monoclinic RbNiVS$_3$ (space group P2$_1$/m, no. 11) was studied in DFT-r2SCAN, where its Curie point equals 268 K, its mean-field estimate of the ordering temperature equals 426 K, its Curie–Weiss θ equals 426 K and its total magnon bandwidth W$_{mag}$ equals 210 meV.
Within r2SCAN+rVV10, orthorhombic C$_{12}$H$_{12}$ErNaO$_{12}$ (space group C222$_1$, no. 20) is found to have a number of 5d electrons per erbium atom in filled states of 1.2, an Er 5d-band center vs. VBM (occupied states) of -4.24 eV, a number of 1s electrons per hydrogen atom in filled states of 0.5, a H 1s-band center vs. VBM (occupied states) of -5.91 eV, a number of 2p electrons per carbon atom in filled states of 2.4 and a C 2p-band center vs. VBM (occupied states) of -4.97 eV.
Within DFT-r2SCAN, orthorhombic NiPd$_3$Ga$_2$ (space group Ibam, no. 72) is found to have a density of electronic states at ε$_F$ of 0.44 per eV per atom.
Gd3GaO6 (space group Cmc21) was studied in DFT-r2SCAN, where its elastic modulus c$_{11}$ equals 246 GPa, its elastic modulus c$_{12}$ equals 82.3 GPa, its elastic modulus c$_{13}$ equals 94.4 GPa, its elastic modulus c$_{22}$ equals 236 GPa, its elastic modulus c$_{23}$ equals 93.7 GPa and its elastic modulus c$_{33}$ equals 288 GPa.